Relaxed structures from a DFT study of interstitial C at the coincidence interface of RuAl(110) with O-terminated α-quartz SiO2(0001)

They can include metastable forms and reference structures, such as a clean host or a free molecule. Learned potentials proposed many of the starting structures, and made any amorphous part.

A periodic cell (Al66CO72Ru66Si30), relaxed in r2SCAN with the first 38 atoms held:
235
Lattice="0 8.4365 0 -14.9137 0 0 -0.4803 -0.4658 24.4985" pbc="T T T"
Si -7.204 1.386 21.048
Si -12.244 1.448 21.085
Si -4.684 5.603 21.059
Si -9.737 5.685 21.062
Si -2.287 1.564 21.209
Si -14.626 5.866 21.15
O -5.94 1.934 21.897
O -3.353 5.96 21.913
O -13.342 0.714 22.037
O -10.944 1.733 22.004
O -10.786 4.905 22.041
O -5.75 5.009 22.131
O -13.321 6.007 22.081
O -8.534 6.11 22.073
O -8.107 0.61 22.187
O -1.005 1.626 22.215
O -3.445 1.168 22.319
O -0.766 5.387 22.341
Al -2.356 5.418 23.339
Al -5.171 1.172 23.378
Al -14.395 1.254 23.397
Ru -10.044 3.383 23.498
Ru -6.549 3.363 23.513
Al -11.093 0.989 23.643
Al -8.234 5.227 23.639
Al -11.251 5.661 23.627
Ru -9.485 7.542 23.556
Ru -12.856 7.611 23.581
Ru -3.693 7.573 23.608
Al -8.305 1.555 23.715
Ru -0.801 3.388 23.709
Al -14.129 5.356 23.68
Ru -6.838 7.683 23.672
Al -2.236 1.227 23.808
Ru -3.743 3.349 23.796
Al -5.337 5.646 23.759
Ru -0.823 7.485 23.801
Ru -12.723 3.238 23.884
Ru -6.236 1.726 1.1
Ru -12.247 1.826 1.051
Ru -3.238 5.923 1.112
Ru -9.24 5.97 1.135
Ru -0.343 6.023 1.143
Ru -9.261 1.737 1.177
Ru -0.244 1.712 1.196
Ru -3.334 1.77 1.185
Al -7.764 3.85 1.158
Al -4.837 3.88 1.242
Ru -12.217 5.941 1.177
Ru -6.3 5.976 1.178
Al -10.739 8.059 1.159
Al -4.754 8.063 1.202
Al -1.739 3.832 1.289
Al -13.818 3.908 1.319
Al -10.636 3.889 1.307
Al -13.649 8.074 1.262
Al -7.777 8.079 1.258
Al -1.858 8.118 1.282
Al -7.72 1.738 3.269
Al -1.788 1.748 3.298
Al -13.692 1.753 3.316
Al -10.755 1.764 3.291
Al -4.802 1.763 3.307
Ru -9.212 3.848 3.328
Ru -12.232 3.868 3.327
Ru -6.282 3.877 3.282
Ru -3.281 3.857 3.307
Al -13.732 5.979 3.307
Al -10.715 5.963 3.303
Al -7.782 5.989 3.303
Al -4.743 5.967 3.269
Al -1.794 5.982 3.311
Ru -12.204 8.075 3.314
Ru -9.262 8.089 3.311
Ru -6.252 8.072 3.32
Ru -3.298 8.088 3.319
Ru -0.285 8.085 3.314
Ru -0.304 3.864 3.369
Ru -12.228 1.729 5.431
Ru -9.222 1.775 5.412
Ru -6.259 1.762 5.421
Ru -3.279 1.767 5.407
Ru -0.29 1.765 5.422
Al -13.682 3.878 5.446
Al -10.773 3.868 5.381
Al -7.702 3.877 5.399
Al -4.77 3.877 5.372
Al -1.812 3.874 5.437
Ru -12.227 6.01 5.435
Ru -9.245 5.961 5.442
Ru -6.246 5.991 5.393
Ru -3.268 5.993 5.41
Ru -0.306 5.987 5.431
Al -13.738 8.085 5.44
Al -10.702 8.089 5.439
Al -7.779 8.09 5.425
Al -4.756 8.099 5.438
Al -1.768 8.101 5.41
Al -10.704 1.749 7.435
Al -7.728 1.742 7.521
Al -13.734 1.804 7.505
Al -4.738 1.778 7.545
Al -1.791 1.792 7.501
Ru -9.23 3.864 7.499
Ru -6.259 3.874 7.536
Ru -3.336 3.9 7.509
Ru -0.297 3.893 7.513
Al -13.762 5.979 7.517
Al -10.735 6.001 7.505
Al -7.725 6.024 7.461
Al -4.742 6.025 7.483
Ru -6.267 8.119 7.515
Ru -3.206 8.114 7.511
Ru -12.135 3.918 7.631
Al -1.783 6.009 7.576
Ru -12.246 8.077 7.647
Ru -0.255 8.111 7.621
Ru -9.296 8.085 7.675
Al -4.711 8.225 9.444
Ru -12.164 1.885 9.482
Ru -7.848 3.989 9.547
Al -1.837 3.979 9.46
Ru -9.252 1.683 9.628
Al -13.887 3.871 9.606
Ru -12.283 5.882 9.63
Ru -6.238 6.002 9.585
Ru -9.21 6.094 9.608
Ru -6.239 1.848 9.723
Ru -0.337 1.763 9.695
Al -4.75 3.884 9.678
Al -1.771 8.066 9.695
Al -7.552 8.16 9.714
Ru -3.168 1.814 9.777
Ru -10.409 3.888 9.776
Ru -0.278 5.996 9.821
Ru -3.369 6.055 9.775
Ru -13.568 8.086 9.818
Ru -11.033 8.096 9.951
C -12.42 0.797 11.118
Al -7.759 2.503 11.533
Ru -12.227 3.602 11.457
Al -4.916 6.682 11.598
Ru -9.199 7.707 11.582
Al -4.72 1.553 11.72
Al -1.559 2.55 11.705
Al -10.841 5.825 11.673
Al -7.559 5.765 11.746
Al -1.996 5.64 11.758
Al -14.243 0.987 11.939
Al -10.509 1.674 11.876
Al -13.655 6.221 11.959
O -4.79 -0.095 12.622
O -2.3 3.941 12.668
O -7.521 4.189 12.669
O -9.05 2.367 12.896
O -13.571 4.574 12.861
O -14.6 7.907 12.891
O -14.967 2.316 13.044
O -6.326 6.528 12.955
O -12.012 6.604 12.955
O -10.376 0.296 13.086
O -4.561 2.59 13.12
O -1.922 6.552 13.236
Si -8.453 3.548 13.844
Si -3.495 3.566 13.777
Si -5.786 7.81 13.821
Si -14.105 3.451 13.899
Si -0.94 7.585 13.923
Si -11.272 7.692 13.932
O -6.875 0.448 14.336
O -4.218 4.894 14.348
O -1.776 0.466 14.384
O -9.573 4.51 14.477
O -12.382 0.104 14.746
O -12.907 2.674 14.704
O -7.522 2.933 15.006
O -2.735 2.852 15.011
O -14.995 4.288 14.951
O -10.293 6.957 15.004
O -4.969 7.275 15.104
O -15.143 6.961 15.234
Si -12.342 1.454 15.631
Si -7.107 1.484 15.588
Si -2.135 1.485 15.594
Si -4.483 5.824 15.644
Si -9.674 5.628 15.662
Si -14.686 5.573 15.888
O -10.826 1.733 16.139
O -13.111 5.668 16.226
O -8.184 5.855 16.245
O -5.733 1.647 16.406
O -0.782 1.843 16.386
O -3.097 6.013 16.447
O -8.311 0.966 16.528
O -3.201 0.863 16.636
O -5.639 5.215 16.608
O -10.638 5.106 16.85
O -13.25 1.197 16.939
O -0.61 5.361 17.24
Si -9.724 1.289 17.259
Si -7.073 5.402 17.348
Si -4.586 1.125 17.418
Si -12.108 5.391 17.462
Si -14.723 1.362 17.567
Si -2.156 5.513 17.656
O -10.15 -0.072 18.023
O -5.022 -0.273 18.076
O -7.495 4.021 18.076
O -2.643 4.058 18.125
O -0.363 -0.026 18.177
O -9.585 2.493 18.328
O -12.621 4.088 18.261
O -7.007 6.549 18.483
O -12.09 6.662 18.46
O -4.405 2.207 18.611
O -14.673 2.474 18.737
O -2.202 6.598 18.855
Si -8.587 3.468 19.152
Si -6.041 7.618 19.204
Si -11.115 7.746 19.168
Si -3.58 3.422 19.262
Si -13.651 3.547 19.381
Si -1.233 7.777 19.378
O -6.901 0.392 19.814
O -11.981 0.514 19.794
O -4.554 4.558 19.833
O -9.359 4.715 19.817
O -14.522 4.752 20.002
O -2.171 0.454 20.061
O -7.92 2.656 20.363
O -10.3 7.035 20.361
O -5.21 6.979 20.412
O -2.639 2.954 20.499
O -15.126 7.24 20.501
O -12.825 2.863 20.573

A periodic cell (Al66CO72Ru66Si30), relaxed in r2SCAN with the first 38 atoms held:
235
Lattice="0 8.4365 0 -14.9137 0 0 -0.4803 -0.4658 24.4985" pbc="T T T"
Si -7.204 1.386 21.048
Si -12.244 1.448 21.085
Si -4.684 5.603 21.059
Si -9.737 5.685 21.062
Si -2.287 1.564 21.209
Si -14.626 5.866 21.15
O -5.94 1.934 21.897
O -3.353 5.96 21.913
O -13.342 0.714 22.037
O -10.944 1.733 22.004
O -10.786 4.905 22.041
O -5.75 5.009 22.131
O -13.321 6.007 22.081
O -8.534 6.11 22.073
O -8.107 0.61 22.187
O -1.005 1.626 22.215
O -3.445 1.168 22.319
O -0.766 5.387 22.341
Al -2.356 5.418 23.339
Al -5.171 1.172 23.378
Al -14.395 1.254 23.397
Ru -10.044 3.383 23.498
Ru -6.549 3.363 23.513
Al -11.093 0.989 23.643
Al -8.234 5.227 23.639
Al -11.251 5.661 23.627
Ru -9.485 7.542 23.556
Ru -12.856 7.611 23.581
Ru -3.693 7.573 23.608
Al -8.305 1.555 23.715
Ru -0.801 3.388 23.709
Al -14.129 5.356 23.68
Ru -6.838 7.683 23.672
Al -2.236 1.227 23.808
Ru -3.743 3.349 23.796
Al -5.337 5.646 23.759
Ru -0.823 7.485 23.801
Ru -12.723 3.238 23.884
Ru -12.246 1.818 1.049
Ru -6.244 1.719 1.107
Ru -3.246 5.909 1.113
Ru -9.242 5.961 1.142
Ru -0.348 6.013 1.141
Ru -9.261 1.728 1.183
Ru -0.247 1.702 1.192
Ru -3.342 1.765 1.185
Al -7.763 3.843 1.165
Ru -12.216 5.929 1.175
Ru -6.303 5.967 1.183
Al -10.738 8.051 1.157
Al -4.762 8.056 1.2
Al -1.748 3.821 1.292
Al -13.821 3.898 1.315
Al -10.631 3.878 1.309
Al -4.85 3.869 1.252
Al -13.649 8.062 1.256
Al -7.776 8.069 1.263
Al -1.872 8.107 1.276
Al -13.697 1.732 3.307
Al -10.754 1.744 3.303
Al -7.731 1.716 3.298
Al -4.821 1.749 3.314
Al -1.796 1.73 3.292
Ru -12.23 3.846 3.323
Ru -9.213 3.83 3.34
Ru -3.299 3.839 3.314
Ru -6.299 3.859 3.307
Al -10.72 5.944 3.314
Al -4.765 5.947 3.287
Al -13.728 5.96 3.304
Al -7.78 5.975 3.324
Al -1.811 5.96 3.308
Ru -12.205 8.057 3.304
Ru -9.265 8.069 3.313
Ru -6.257 8.056 3.33
Ru -3.317 8.07 3.314
Ru -0.297 8.062 3.292
Ru -0.309 3.845 3.36
Ru -12.244 1.706 5.437
Ru -3.291 1.746 5.398
Ru -0.292 1.737 5.412
Ru -9.252 1.753 5.448
Al -10.78 3.84 5.399
Al -7.732 3.847 5.444
Al -1.822 3.847 5.422
Al -13.685 3.851 5.42
Al -4.791 3.853 5.417
Ru -12.229 5.972 5.449
Ru -6.259 5.954 5.441
Ru -3.282 5.963 5.416
Ru -0.315 5.957 5.415
Al -13.753 8.054 5.386
Al -10.705 8.063 5.417
Al -7.783 8.068 5.431
Al -4.772 8.071 5.443
Al -1.785 8.075 5.377
Ru -6.266 1.749 5.454
Ru -9.254 5.93 5.465
Al -10.802 1.724 7.501
Al -7.75 1.706 7.533
Al -4.713 1.744 7.54
Al -13.719 1.761 7.532
Al -1.79 1.761 7.472
Ru -0.281 3.847 7.476
Ru -3.311 3.87 7.518
Al -13.763 5.926 7.497
Al -10.76 5.942 7.536
Al -7.731 5.997 7.5
Al -4.733 5.996 7.508
Ru -3.201 8.083 7.503
Ru -12.18 3.836 7.648
Ru -9.26 3.825 7.569
Al -1.778 5.97 7.556
Ru -12.28 8.046 7.552
Ru -6.273 8.094 7.554
Ru -0.268 8.074 7.558
Ru -6.287 3.828 7.681
Ru -9.34 8.07 7.655
Al -1.732 3.936 9.434
Al -4.71 8.184 9.444
Ru -9.364 1.67 9.593
Al -13.879 3.825 9.583
Ru -6.195 5.878 9.645
Ru -9.225 6.018 9.598
Ru -0.318 1.728 9.659
Ru -8.062 3.847 9.707
Ru -12.36 5.862 9.677
Ru -13.638 8.032 9.679
Al -1.698 8.029 9.683
Al -7.597 8.074 9.668
Ru -3.096 1.734 9.796
Ru -12.279 1.754 9.81
Ru -6.174 1.873 9.776
Ru -10.599 3.887 9.804
C -6.181 3.886 9.759
Ru -0.271 5.948 9.787
Ru -3.3 6.091 9.782
Ru -11.047 8.031 9.751
Al -4.26 3.868 9.871
Al -7.847 1.667 11.543
Ru -12.281 3.557 11.509
Ru -9.329 7.879 11.469
Al -10.84 5.878 11.646
Al -4.849 6.694 11.628
Al -1.502 2.536 11.721
Al -1.935 5.636 11.745
Al -14.045 1.104 11.794
Al -4.599 1.529 11.751
Al -7.599 6.003 11.772
Al -13.621 6.266 11.949
Al -10.531 1.819 11.973
O -4.634 -0.064 12.68
O -2.24 3.964 12.665
O -7.656 4.553 12.731
O -14.464 8.002 12.804
O -8.93 2.368 12.873
O -13.584 4.611 12.87
O -6.269 6.665 12.92
O -14.949 2.337 12.983
O -11.995 6.613 12.956
O -10.485 0.372 13.075
O -4.527 2.663 13.078
O -1.772 6.607 13.17
Si -8.398 3.634 13.77
Si -3.45 3.606 13.764
Si -5.705 7.886 13.835
Si -14.102 3.453 13.885
Si -11.264 7.697 13.947
Si -0.804 7.657 13.853
O -6.797 0.54 14.3
O -4.157 4.95 14.325
O -1.682 0.5 14.356
O -9.626 4.398 14.519
O -12.951 2.65 14.73
O -12.365 0.064 14.814
O -7.415 3.021 14.913
O -14.997 4.294 14.94
O -10.229 6.932 14.94
O -2.715 2.858 14.991
O -4.961 7.302 15.136
O -15.017 6.993 15.152
Si -7.068 1.582 15.546
Si -2.102 1.492 15.57
Si -9.662 5.584 15.631
Si -4.463 5.844 15.643
Si -12.349 1.447 15.651
Si -14.651 5.593 15.845
O -10.835 1.751 16.143
O -13.08 5.639 16.209
O -8.163 5.819 16.201
O -5.713 1.693 16.407
O -0.775 1.86 16.397
O -8.301 1.061 16.455
O -3.084 6.032 16.451
O -3.192 0.857 16.582
O -5.616 5.206 16.588
O -10.612 5.141 16.861
O -13.243 1.196 16.969
Si -9.702 1.326 17.234
O -0.589 5.438 17.198
Si -7.056 5.404 17.318
Si -4.559 1.144 17.395
Si -12.086 5.41 17.461
Si -14.717 1.378 17.579
Si -2.127 5.539 17.647
O -10.102 -0.038 18.02
O -4.999 -0.243 18.076
O -7.464 4.038 18.086
O -2.588 4.08 18.131
O -0.361 -0.006 18.192
O -9.564 2.523 18.309
O -12.59 4.119 18.289
O -6.99 6.579 18.428
O -12.074 6.705 18.427
O -4.346 2.225 18.583
O -14.664 2.502 18.735
O -2.188 6.606 18.859
Si -8.567 3.481 19.148
Si -11.086 7.769 19.15
Si -6.03 7.63 19.184
Si -3.54 3.439 19.254
Si -13.635 3.562 19.385
Si -1.227 7.785 19.387
O -6.894 0.393 19.813
O -11.958 0.528 19.789
O -4.53 4.557 19.834
O -9.344 4.72 19.821
O -14.52 4.764 19.996
O -2.178 0.452 20.067
O -10.295 7.033 20.349
O -7.918 2.655 20.361
O -5.217 6.969 20.395
O -2.618 2.959 20.5
O -15.124 7.248 20.514
O -12.83 2.866 20.584

A periodic cell (Al66CO72Ru66Si30), relaxed in r2SCAN with the first 38 atoms held:
235
Lattice="0 8.4365 0 -14.9137 0 0 -0.4803 -0.4658 24.4985" pbc="T T T"
Si -7.204 1.386 21.048
Si -12.244 1.448 21.085
Si -4.684 5.603 21.059
Si -9.737 5.685 21.062
Si -2.287 1.564 21.209
Si -14.626 5.866 21.15
O -5.94 1.934 21.897
O -3.353 5.96 21.913
O -13.342 0.714 22.037
O -10.944 1.733 22.004
O -10.786 4.905 22.041
O -5.75 5.009 22.131
O -13.321 6.007 22.081
O -8.534 6.11 22.073
O -8.107 0.61 22.187
O -1.005 1.626 22.215
O -3.445 1.168 22.319
O -0.766 5.387 22.341
Al -2.356 5.418 23.339
Al -5.171 1.172 23.378
Al -14.395 1.254 23.397
Ru -10.044 3.383 23.498
Ru -6.549 3.363 23.513
Al -11.093 0.989 23.643
Al -8.234 5.227 23.639
Al -11.251 5.661 23.627
Ru -9.485 7.542 23.556
Ru -12.856 7.611 23.581
Ru -3.693 7.573 23.608
Al -8.305 1.555 23.715
Ru -0.801 3.388 23.709
Al -14.129 5.356 23.68
Ru -6.838 7.683 23.672
Al -2.236 1.227 23.808
Ru -3.743 3.349 23.796
Al -5.337 5.646 23.759
Ru -0.823 7.485 23.801
Ru -12.723 3.238 23.884
Ru -6.239 1.713 1.104
Ru -12.24 1.813 1.053
Ru -3.24 5.904 1.109
Ru -9.24 5.956 1.142
Ru -0.339 6.008 1.142
Ru -9.256 1.724 1.185
Ru -0.24 1.696 1.193
Ru -3.336 1.756 1.187
Al -7.762 3.84 1.165
Al -4.842 3.863 1.246
Ru -12.21 5.925 1.176
Ru -6.299 5.961 1.181
Al -10.733 8.048 1.161
Al -4.757 8.051 1.202
Al -1.739 3.815 1.292
Al -13.809 3.892 1.314
Al -10.628 3.871 1.313
Al -13.642 8.058 1.26
Al -7.772 8.063 1.262
Al -1.863 8.102 1.277
Al -13.681 1.72 3.315
Al -10.738 1.735 3.314
Al -7.724 1.71 3.3
Al -4.809 1.735 3.317
Al -1.783 1.719 3.298
Ru -12.215 3.835 3.333
Ru -9.207 3.822 3.348
Ru -6.288 3.846 3.295
Ru -3.289 3.826 3.307
Al -10.713 5.937 3.316
Al -4.753 5.936 3.272
Al -1.794 5.947 3.302
Al -13.705 5.952 3.306
Al -7.776 5.962 3.313
Ru -6.25 8.048 3.33
Ru -12.192 8.05 3.31
Ru -9.25 8.062 3.318
Ru -3.304 8.058 3.317
Ru -0.286 8.051 3.3
Ru -0.285 3.832 3.356
Ru -3.28 1.727 5.404
Ru -0.272 1.713 5.419
Al -13.658 3.83 5.438
Al -10.755 3.821 5.421
Al -7.699 3.834 5.436
Al -4.797 3.832 5.395
Al -1.785 3.823 5.388
Ru -3.271 5.94 5.394
Ru -0.283 5.938 5.402
Ru -6.25 5.955 5.407
Al -13.735 8.038 5.393
Al -10.681 8.05 5.423
Al -7.763 8.053 5.446
Al -4.757 8.055 5.447
Al -1.78 8.052 5.397
Ru -12.217 1.689 5.452
Ru -9.225 1.741 5.469
Ru -6.256 1.72 5.455
Ru -9.24 5.916 5.463
Ru -12.203 5.955 5.468
Ru -3.27 3.834 7.447
Al -13.69 1.741 7.541
Al -10.762 1.705 7.534
Al -1.783 1.706 7.477
Ru -0.275 3.814 7.473
Al -13.744 5.893 7.509
Al -1.744 5.944 7.493
Al -7.725 5.972 7.48
Al -4.751 5.958 7.455
Ru -12.256 8.022 7.544
Ru -3.217 8.037 7.532
Al -7.705 1.696 7.568
Al -4.73 1.706 7.555
Ru -9.208 3.819 7.575
Ru -6.286 3.834 7.623
Al -10.716 5.927 7.572
Ru -0.246 8.044 7.57
Ru -6.238 8.055 7.585
Ru -12.135 3.814 7.681
Ru -9.305 8.05 7.667
Al -1.776 3.878 9.416
Al -4.558 3.669 9.477
Ru -9.282 1.659 9.618
Ru -0.309 1.692 9.641
Al -13.894 3.813 9.584
Al -4.695 8.132 9.561
Ru -7.911 3.853 9.716
Ru -12.318 5.843 9.674
Ru -6.159 5.856 9.687
Ru -3.352 5.925 9.688
Ru -9.126 6.034 9.653
Ru -13.598 8.033 9.674
Al -1.74 7.99 9.672
Al -7.553 8.084 9.68
Ru -3.095 1.679 9.817
Ru -10.424 3.882 9.822
Ru -0.305 5.928 9.76
Ru -11.019 8.037 9.753
Ru -12.249 1.772 9.852
Ru -6.185 1.831 9.89
C -4.747 5.304 10.874
Ru -12.243 3.624 11.481
Ru -9.309 7.934 11.498
Al -7.861 1.638 11.603
Al -10.82 5.919 11.648
Al -1.547 2.504 11.704
Al -5.908 3.831 11.701
Al -1.898 5.62 11.695
Al -14.057 1.122 11.772
Al -4.534 1.422 11.792
Al -7.602 6.086 11.781
Al -13.61 6.304 11.917
Al -10.503 1.901 11.964
O -2.294 4.001 12.623
O -7.237 4.504 12.79
O -14.484 8.012 12.766
O -14.965 2.371 12.944
O -8.876 2.516 12.891
O -4.74 2.976 12.868
O -13.589 4.666 12.851
O -11.973 6.679 12.945
O -4.714 0.181 12.972
O -6.925 7.075 13.029
O -10.479 0.477 13.084
O -1.826 6.646 13.076
Si -3.527 3.715 13.695
Si -14.126 3.498 13.841
Si -8.284 3.727 13.8
Si -0.841 7.66 13.792
Si -5.908 8.002 13.832
Si -11.276 7.792 13.929
O -1.685 0.503 14.328
O -9.469 4.696 14.313
O -6.864 0.77 14.399
O -4.209 4.998 14.358
O -12.967 2.719 14.694
O -12.418 0.138 14.76
O -2.911 2.746 14.81
O -15.06 4.296 14.895
O -10.258 7.078 14.975
O -7.475 3.179 15.078
O -15.065 6.979 15.082
O -5.253 7.263 15.133
Si -2.218 1.471 15.509
Si -12.422 1.5 15.628
Si -9.66 5.712 15.589
Si -7.127 1.707 15.673
Si -4.597 5.899 15.655
Si -14.723 5.596 15.811
O -10.929 1.789 16.191
O -13.163 5.649 16.206
O -8.216 5.909 16.277
O -0.957 1.928 16.406
O -3.314 0.833 16.507
O -8.375 1.171 16.542
O -3.213 6.123 16.463
O -5.794 1.812 16.562
O -5.678 5.169 16.625
O -10.677 5.107 16.696
O -13.39 1.233 16.883
O -0.701 5.462 17.136
Si -9.797 1.362 17.283
Si -4.609 1.143 17.423
Si -12.111 5.386 17.401
Si -7.111 5.395 17.354
Si -14.843 1.425 17.539
Si -2.229 5.579 17.617
O -10.149 -0.038 18.018
O -5.06 -0.265 18.054
O -7.556 4.005 18.057
O -2.675 4.106 18.084
O -0.444 0.026 18.161
O -12.606 4.092 18.235
O -9.692 2.529 18.396
O -12.049 6.655 18.401
O -7.014 6.522 18.511
O -4.29 2.156 18.645
O -14.717 2.532 18.707
O -2.229 6.608 18.863
Si -8.619 3.465 19.162
Si -6.049 7.611 19.199
Si -11.109 7.745 19.152
Si -3.537 3.431 19.26
Si -13.646 3.558 19.353
Si -1.253 7.781 19.379
O -6.902 0.382 19.823
O -11.988 0.494 19.8
O -9.356 4.727 19.824
O -4.54 4.531 19.855
O -14.498 4.769 19.99
O -2.193 0.434 20.089
O -7.924 2.65 20.356
O -10.303 7.031 20.352
O -5.196 6.975 20.396
O -12.832 2.848 20.54
O -2.576 2.967 20.487
O -15.122 7.236 20.479

A periodic cell (Al66O72Ru66Si30), relaxed in r2SCAN with the first 38 atoms held:
234
Lattice="0 8.4365 0 -14.9137 0 0 -0.4803 -0.4658 24.4985" pbc="T T T"
Si -7.204 1.386 21.048
Si -12.244 1.448 21.085
Si -4.684 5.603 21.059
Si -9.737 5.685 21.062
Si -2.287 1.564 21.209
Si -14.626 5.866 21.15
O -5.94 1.934 21.897
O -3.353 5.96 21.913
O -13.342 0.714 22.037
O -10.944 1.733 22.004
O -10.786 4.905 22.041
O -5.75 5.009 22.131
O -13.321 6.007 22.081
O -8.534 6.11 22.073
O -8.107 0.61 22.187
O -1.005 1.626 22.215
O -3.445 1.168 22.319
O -0.766 5.387 22.341
Al -2.356 5.418 23.339
Al -5.171 1.172 23.378
Al -14.395 1.254 23.397
Ru -10.044 3.383 23.498
Ru -6.549 3.363 23.513
Al -11.093 0.989 23.643
Al -8.234 5.227 23.639
Al -11.251 5.661 23.627
Ru -9.485 7.542 23.556
Ru -12.856 7.611 23.581
Ru -3.693 7.573 23.608
Al -8.305 1.555 23.715
Ru -0.801 3.388 23.709
Al -14.129 5.356 23.68
Ru -6.838 7.683 23.672
Al -2.236 1.227 23.808
Ru -3.743 3.349 23.796
Al -5.337 5.646 23.759
Ru -0.823 7.485 23.801
Ru -12.723 3.238 23.884
Ru -6.239 1.705 1.104
Ru -12.239 1.807 1.055
Ru -9.24 5.95 1.143
Ru -3.239 5.902 1.11
Ru -0.335 6.003 1.143
Ru -9.255 1.717 1.186
Ru -3.335 1.749 1.188
Ru -0.239 1.691 1.194
Al -7.762 3.835 1.164
Al -4.841 3.856 1.242
Ru -12.208 5.92 1.181
Ru -6.298 5.955 1.182
Al -10.732 8.043 1.163
Al -4.755 8.045 1.201
Al -1.737 3.81 1.291
Al -13.805 3.887 1.315
Al -10.629 3.865 1.313
Al -13.642 8.052 1.264
Al -7.775 8.056 1.262
Al -1.858 8.096 1.276
Al -13.674 1.707 3.317
Al -10.738 1.721 3.319
Al -7.725 1.696 3.3
Al -4.808 1.72 3.313
Al -1.78 1.708 3.297
Ru -12.214 3.825 3.337
Ru -9.207 3.806 3.345
Ru -6.284 3.832 3.291
Ru -3.287 3.814 3.305
Al -13.709 5.939 3.317
Al -10.701 5.923 3.33
Al -7.784 5.948 3.315
Al -4.751 5.925 3.272
Al -1.783 5.932 3.3
Ru -12.188 8.033 3.316
Ru -9.248 8.049 3.323
Ru -6.249 8.031 3.327
Ru -3.299 8.043 3.313
Ru -0.285 8.041 3.305
Ru -0.281 3.817 3.355
Ru -3.28 1.704 5.4
Ru -0.266 1.694 5.418
Al -13.661 3.816 5.442
Al -10.752 3.805 5.419
Al -7.698 3.811 5.421
Al -4.793 3.812 5.382
Al -1.776 3.803 5.385
Ru -6.256 5.936 5.401
Ru -3.259 5.924 5.387
Ru -0.293 5.925 5.421
Al -13.731 8.017 5.396
Al -10.673 8.029 5.432
Al -4.75 8.033 5.443
Al -1.784 8.038 5.405
Ru -12.216 1.672 5.464
Ru -9.224 1.719 5.474
Ru -6.254 1.694 5.45
Ru -12.195 5.936 5.471
Ru -9.222 5.896 5.495
Al -7.757 8.033 5.454
Ru -3.264 3.803 7.426
Al -4.749 5.914 7.418
Al -10.753 1.68 7.548
Al -1.783 1.685 7.457
Ru -0.276 3.8 7.482
Al -13.735 5.874 7.5
Al -1.775 5.931 7.54
Ru -12.252 8.003 7.545
Ru -3.224 8.026 7.541
Al -13.695 1.725 7.555
Al -7.7 1.656 7.563
Al -4.723 1.683 7.562
Ru -9.194 3.797 7.565
Ru -6.288 3.794 7.584
Al -10.711 5.902 7.591
Al -7.664 5.952 7.551
Ru -6.212 8.037 7.581
Ru -0.249 8.026 7.573
Ru -12.133 3.793 7.684
Ru -9.291 8.013 7.685
Al -4.581 3.684 9.45
Al -1.801 3.911 9.417
Ru -9.261 1.64 9.627
Ru -0.353 1.676 9.645
Al -13.898 3.779 9.592
Ru -3.41 5.915 9.634
Al -4.694 8.1 9.647
Ru -7.916 3.833 9.668
Ru -12.326 5.833 9.675
Ru -6.034 5.772 9.727
Ru -0.256 5.922 9.745
Ru -9.104 6.018 9.698
Al -1.774 7.938 9.664
Ru -13.601 8.033 9.667
Al -7.501 8.031 9.678
Ru -3.083 1.694 9.807
Ru -10.425 3.87 9.807
Ru -11.015 8.027 9.754
Ru -12.245 1.761 9.874
Ru -6.2 1.805 9.858
Ru -12.239 3.646 11.486
Ru -9.282 7.925 11.488
Al -7.835 1.626 11.613
Al -5.968 3.916 11.602
Al -1.901 5.688 11.622
Al -10.823 5.915 11.646
Al -1.525 2.564 11.708
Al -14.061 1.135 11.761
Al -4.562 1.505 11.77
Al -7.448 6.141 11.76
Al -13.604 6.33 11.927
Al -10.483 1.914 11.95
O -2.278 4.066 12.597
O -4.737 3.132 12.75
O -7.25 4.538 12.785
O -14.475 8.035 12.765
O -14.96 2.403 12.933
O -8.863 2.532 12.878
O -13.582 4.698 12.861
O -11.966 6.701 12.935
O -4.704 0.328 13.024
O -1.831 6.696 13.025
O -10.461 0.488 13.067
O -6.877 7.135 13.051
Si -3.525 3.787 13.65
Si -14.126 3.525 13.84
Si -8.292 3.756 13.786
Si -0.848 7.684 13.774
Si -11.269 7.815 13.918
Si -5.88 8.079 13.857
O -1.678 0.531 14.322
O -9.491 4.713 14.298
O -4.191 5.057 14.349
O -6.874 0.812 14.424
O -12.414 0.165 14.738
O -12.965 2.743 14.682
O -2.95 2.756 14.734
O -15.068 4.306 14.898
O -10.263 7.097 14.972
O -7.495 3.219 15.079
O -15.088 6.983 15.063
O -5.22 7.322 15.143
Si -2.254 1.502 15.478
Si -12.444 1.516 15.62
Si -9.674 5.724 15.578
Si -7.154 1.751 15.689
Si -4.594 5.94 15.654
Si -14.736 5.613 15.806
O -10.968 1.806 16.22
O -13.176 5.673 16.202
O -8.232 5.919 16.271
O -1.019 1.967 16.41
O -3.363 0.868 16.461
O -8.41 1.203 16.535
O -3.218 6.143 16.48
O -5.836 1.85 16.601
O -5.69 5.198 16.599
O -10.693 5.115 16.683
O -13.45 1.236 16.84
O -0.707 5.478 17.135
Si -9.822 1.377 17.294
Si -7.12 5.407 17.341
Si -4.632 1.161 17.419
Si -12.123 5.393 17.393
Si -14.888 1.443 17.521
Si -2.233 5.586 17.624
O -5.065 -0.254 18.047
O -10.155 -0.031 18.022
O -7.561 4.014 18.046
O -0.48 0.04 18.146
O -2.678 4.11 18.081
O -12.621 4.096 18.221
O -9.703 2.54 18.41
O -12.052 6.656 18.403
O -7.017 6.528 18.502
O -4.281 2.154 18.647
O -14.729 2.538 18.697
O -2.231 6.602 18.879
Si -8.616 3.471 19.16
Si -6.049 7.613 19.194
Si -11.112 7.744 19.154
Si -3.533 3.432 19.261
Si -13.653 3.556 19.346
Si -1.256 7.782 19.379
O -6.903 0.38 19.826
O -11.992 0.492 19.802
O -9.349 4.732 19.824
O -4.539 4.527 19.859
O -14.5 4.765 19.993
O -2.197 0.428 20.098
O -7.915 2.652 20.349
O -10.305 7.03 20.353
O -5.194 6.971 20.386
O -12.834 2.843 20.528
O -2.57 2.967 20.485
O -15.111 7.237 20.467
